Simulation summary

The reaction Ru(tmm)(CO)3 → Ru(tmm)(CO)2* + CO (Ru(tmm)(CO)3 = tricarbonyl(trimethylenemethane)ruthenium) at a full inhibitor layer of aniline (bound by aniline → C6H6N* + H*; 1.4 per nm²) on amorphous SiO2 after drying, with exposed, strained Si and a free OH coverage of 1.4 per nm² (supercell area 1.45 nm², p_gas = 10 Pa) was studied in transition-state theory on rev-vdW-DF2//r2SCAN+rVV10 (remark: not checked against measurements; an unconfirmed saddle; one patch of a glass that a learned potential made; the slab has a lower form; with estimated vibrations), where its log10 of the site-normalised net rate (s⁻¹) at 150 °C, parallel reactions not considered equals -15.8, its log10 of the site-normalised net rate (s⁻¹) at 250 °C, parallel reactions not considered equals -13.0 and its log10 of the site-normalised net rate (s⁻¹) at 350 °C, parallel reactions not considered equals -11.1.